W$_3$MoSe$_7$Te [No. 8] (under +1.12% shear between [001] and [010]) was studied in GFN1-xTB (tight binding), where its hole eff. mass (directional harmonic avg.) equals 1.014 m_e, its E$_{strained}$ − E$_{unstrained}$ equals 0.556 meV atom⁻¹ and its shear component of the stress tensor equals 0.836 GPa.
WMo$_3$S$_7$Se [No. 156] (ε$_{biax}$ = +2% in the (0001) plane, all other strains zero) was studied in r²SCAN+rVV10 (remark: doubtful: the gap is so narrow that the bands may be inverted), where its hole eff. mass (directional harmonic avg.) equals 0.890 m_e.
Within GFN1-xTB (tight binding), GeSi$_5$N$_8$ [No. 166] (remark: doubtful) is found to have a hole eff. mass (directional harmonic avg.) of 3.160 m_e.
Within PBE+SOC, KBiTi$_2$O$_6$ [No. 225] (at a pressure of 6 GPa) (remark: doubtful) is found to have a hole eff. mass (directional harmonic avg.) of 1.474 m_e.
Within PBE+U+D3(BJ), Cu$_2$InScO$_4$ [No. 164] (remark: doubtful) is found to have a hole eff. mass (directional harmonic avg.) of 1.951 m_e.
Within r²SCAN, LaYLu$_2$O$_6$ [No. 6] (uniaxial strain ∥ [100]: -2%) (remark: doubtful) is found to have a hole eff. mass (directional harmonic avg.) of 1.239 m_e.
YIn$_2$Al$_2$N$_5$ [No. 8] was studied in RPBE, where its hole eff. mass (directional harmonic avg.) equals 1.550 m_e.
Within PBE, CsCdBr$_3$ [No. 194] (remark: doubtful) is found to have a hole eff. mass (directional harmonic avg.) of 0.953 m_e.
GeSi$_2$ [No. 74] (at a pressure of 1.5 GPa) was studied in PBEsol, where its hole eff. mass (directional harmonic avg.) equals 0.175 m_e.
Within r²SCAN, Al$_3$As$_2$Sb [No. 8] (ε$_{biax}$ = +3% in the (001) plane, all other strains zero) (remark: doubtful) is found to have a hole eff. mass (directional harmonic avg.) of 0.248 m_e.
cubic CaHfO$_3$ was studied in PBE (remark: doubtful), where its hole eff. mass (directional harmonic avg.) equals 1.307 m_e.
Within PBEsol, PbHg$_2$SeTe$_2$ [No. 44] (cell parameters taken from PbCd$_2$SeTe$_2$) (remark: doubtful) is found to have a hole eff. mass (directional harmonic avg.) of 0.613 m_e.
Within PBEsol, Cd$_3$ZnSe$_4$ [No. 6] (uniaxial strain ∥ [100]: +0.8%) is found to have a hole eff. mass (directional harmonic avg.) of 0.184 m_e, an E$_{strained}$ − E$_{unstrained}$ of 0.297 meV atom⁻¹ and a uniaxial tensile stress (negative in compression) of 0.546 GPa.
Within PBEsol, BaCaZr2O6 [Amm2] (on the lattice of BaSrZr2O6) (remark: doubtful) is found to have a hole eff. mass (directional harmonic avg.) of 1.828 m_e.
LaTaCl$_8$ [No. 3] was studied in PBEsol (remark: doubtful), where its hole eff. mass (directional harmonic avg.) equals 4.029 m_e.
SiO2 [Pccn] (+1% biaxial strain in the (100) plane) was studied in r²SCAN (remark: doubtful), where its hole eff. mass (directional harmonic avg.) equals 2.412 m_e.
antifluorite Na2Se [Fm-3m] (+2% biaxial strain in the (110) plane) was studied in LDA (remark: doubtful), where its hole eff. mass (directional harmonic avg.) equals 0.677 m_e.
Within r²SCAN, HfZr$_3$O$_8$ [No. 139] (remark: doubtful) is found to have a hole eff. mass (directional harmonic avg.) of 0.872 m_e.
Within PBEsol+D3(BJ), rock-salt KBr [No. 225] is found to have a hole eff. mass (directional harmonic avg.) of 1.274 m_e.
CdLaYO$_4$ [No. 107] was studied in revPBE, where its hole eff. mass (directional harmonic avg.) equals 1.221 m_e.
Within PBE, CuGaW$_2$O$_8$ [No. 3] (-4.5% equibiaxial strain in (001)) (remark: doubtful) is found to have a hole eff. mass (directional harmonic avg.) of 2.169 m_e.
Within PBE+D3(BJ), Cs$_2$NaAuCl$_6$ [No. 139] (ε$_{biax}$ = +2.4% in the (110) plane, all other strains zero) (remark: doubtful) is found to have a hole eff. mass (directional harmonic avg.) of 2.216 m_e.
InGaS$_2$ [No. 156] was studied in PBE+D3(BJ), where its hole eff. mass (directional harmonic avg.) equals 0.308 m_e.
Within TPSS, Li$_5$PS$_4$Cl$_2$ [No. 38] is found to have a hole eff. mass (directional harmonic avg.) of 1.455 m_e.